DFT results

formula; case; method; lowest optical phonon at the zone centre (negative if imaginary) [cm⁻¹]
elpasolite Cs2AgInCl6; [111] axis strained by +2%, remaining dimensions unchanged; GGA-PBEsol; 32.81